Simulation summary

crystal; symmetry; case; method; remark; result
4H-SiC; P6₃mc; F at an interstitial site, most stable configuration of each charge state; HSE; not checked against measurements; "E_f(strained) − E_f(unstrained) for q = -1 at EF = E_VBM, hydrostatic ΔV/V0 = -1.5% 195 meV; E_f(strained) − E_f(unstrained) for q = -1 at EF = E_VBM, hydrostatic ΔV/V0 = +1.5% -189 meV; strain-induced shift in formation energy under -2% in-plane biaxial strain on (001), q = -1, EF = E_VBM 378 meV; strain-induced shift in formation energy under +2% in-plane biaxial strain on (001), q = -1, EF = E_VBM -539 meV; E_form(ε = -1%) − E_form(ε = 0), uniaxial σ ∥ [100], q = -1, EF = EV, lowest-energy orientation 21 meV; E_form(ε = +1%) − E_form(ε = 0), uniaxial σ ∥ [100], q = -1, EF = EV, lowest-energy orientation -125 meV"
CHCHCHC/C49-TiSi₂(021) (Si-terminated, a < c < b); -; -; rev-vdW-DF2; this method missed its lab check; energy of formation from CH₄(g) and H₂(g) 4.30 eV
vacancy-compensated Mg-doped Pca2₁ ZrO₂, Mg on 3.12% of cation sites and vacancies on 1.56% of O sites; -; (111) layer under equibiaxial strain of -3%, one Zr₃₁MgO₆₃ special quasi-random cell, domain-wall-free switching through Pbcm with oxygen displaced across the cation layers; r²SCAN+rVV10; not checked against measurements; "ferroelectric switching energy barrier 101.6 meV per formula unit; energy offset of the reversed-polarization state from the starting state, without dopant migration -0.7 meV per formula unit; Ps along c (ΔP/2) 65.5 μC/cm2; out-of-plane Ps 39.6 μC/cm2"
m-HfO₂; -; defect pair of an O interstitial and Zr replacing Hf, charge 0, on the O site with 3 Hf at 2.04 to 2.14 Å, atom: Zr with 8 O at 2.08 to 2.31 Å, part of the defect; HSE06 ΔSCF on r²SCAN geometries; such values missed their lab check, which had only other elements; Zr 3d core-level shift with respect to Zr_Hf in the 0 charge state 0.25 eV
Rb–Zr pair (neutral atoms, isolated); -; lowest potential curve found, separated-atom asymptote set to zero; scalar-relativistic Hartree-Fock; not checked against measurements; "E_int at R = 0.7 Å 738.4 eV; E_int at R = 0.8 Å 470.5 eV; E_int at R = 0.9 Å 310.6 eV; E_int at R = 1 Å 208.9 eV; E_int at R = 1.1 Å 143.6 eV; E_int at R = 1.2 Å 98.70 eV"
WSi2; I4/mmm; free-standing 0.46 nm diameter [100] nanowire, 4 atoms per repeat, as W2Si2; PBEsol on rescaled r²SCAN geometries; "the relaxation wasn't fully converged; functionals differ widely on its moments"; maximum atomic magnetic moment 0.00 μ_B
gas-phase dissociative ionization e⁻ + ZnH(NEtMe) → Zn(NEtMe)⁺ + H + 2 e⁻; -; -; ωB97M-V//ωB97X-D3(BJ); not checked against measurements; thermodynamic threshold (T = 0 K) 10.72 eV
monolayer MoS₂ with an adsorbed Mn_2 cluster; -; without surface reaction; r²SCAN+rVV10; "this method missed its lab check; rests on an intact structure that is metastable against reacting with the surface"; energy of the heaped or upright form less the flat-lying form 0.57 eV
amorphous Si₃N₄ with 4.3 NH₂ and 4.3 NH per 100 Å² of surface; -; "(cyclopentadienyl)tris(dimethylamido)hafnium adsorbed on a full inhibitor layer of CF3COOH (bound by CF3COOH + NH2* → C2O2F3* + NH3; 3.4 per nm²), cell footprint 1.16 nm²"; transition-state theory on ωB97M-V//r²SCAN+rVV10; "not checked against measurements; one patch of a glass that a learned potential made; the slab has a lower form; with estimated vibrations"; "molecular desorption activation energy from the local Arrhenius slope at 250 °C 0.79 eV; log10 of the first-order rate constant for molecular desorption in s⁻¹ at 150 °C 9.7; log10 of the first-order rate constant for molecular desorption in s⁻¹ at 250 °C 11.5; log10 of the first-order rate constant for molecular desorption in s⁻¹ at 350 °C 12.7"
hexagonal GaN; P6₃mc; wurtzite, equibiaxial tensile strain in the (0001) plane, out-of-plane stress relaxed; GGA-PBEsol; -; "in-plane Cauchy stress (σ1 + σ2)/2 under 12% biaxial strain 29.8 GPa; in-plane Cauchy stress (σ1 + σ2)/2 under 14% biaxial strain 30.9 GPa; in-plane Cauchy stress (σ1 + σ2)/2 under 14.5% biaxial strain 30.8 GPa"
a-In–Ga–Zn–O with cation ratio In:Ga:Zn = 1:1:2; -; In atom (bonded to 5 O at 2.05 to 2.26 Å), quenched, defect-free, sample ID 6; r²SCAN with semicore states; "such values missed their lab check, which had only other elements; a learned potential made the glass"; ¹¹⁵In NQCC (C_Q) -202 MHz
AlN(0001) slab in which three of every four top aluminum atoms carry NH₂ and the fourth carries NH₃; -; 3-hexyne adsorbed, cell footprint 1.00 nm²; transition-state theory on optB88-vdW//r²SCAN+rVV10; "not checked against measurements; the polar slab has an unscreened field"; "molecular desorption activation energy from the local Arrhenius slope at 250 °C 0.55 eV; log10 of the first-order rate constant for molecular desorption in s⁻¹ at 150 °C 10.1; log10 of the first-order rate constant for molecular desorption in s⁻¹ at 250 °C 11.4; log10 of the first-order rate constant for molecular desorption in s⁻¹ at 350 °C 12.2; log10 of the first-order rate constant for molecular desorption in s⁻¹ at 450 °C 12.8"
Ti-doped wurtzite Al₀.₆₇Sc₀.₃₃N with Ti on 6.25% of cation sites and charge-compensating vacancies on 2.08% of cation sites; -; cell relaxed to zero stress, single Al₂₈Sc₁₆Ti₃N₄₈ SQS, all units switched together via the layered hexagonal phase; GGA-PBEsol; "the same calculation in r2SCAN+rVV10 missed its lab check; real films switch at far lower fields"; "ideal coercive field from the steepest point of the switching energy profile, forward 3.7 MV/cm; Ec (intrinsic, max. path slope, backward) 2.9 MV/cm"
diamond cubic Si; Fd-3m; Se on Si's site, charge +2, no free-carrier scattering; r²SCAN + T-matrix and Boltzmann transport; this method missed its lab check on dopants that give free carriers; "concentration of defects at which the phonon thermal conductivity at room temperature falls by 10% 6.5e+18 cm^-3; concentration of defects at which the phonon thermal conductivity at room temperature falls by 50% 1.2e+20 cm^-3"
interstitial Ga solute atom in hydrogenated amorphous silicon carbonitride SiCN:H (21% H); -; charge state +1, EF at midgap, averaged over the lowest-energy site of each cell; r²SCAN; "not checked against measurements; the glass is a bond-switching model; the guest binds to a flaw of the glass in some cells; the glass settled further in some cells"; "solution energy with respect to elemental bulk Ga 0.05 eV; E_sol (ref. free Ga atom) -2.78 eV"
CH₂C* → CHC* + H* on Hf/N-terminated HfN(100); -; -; r²SCAN+rVV10//rev-vdW-DF2; "the same calculation in rev-vdW-DF2 missed its lab check; the program warned about an electronic state"; transition-state energy relative to the adsorbed reactant 0.34 eV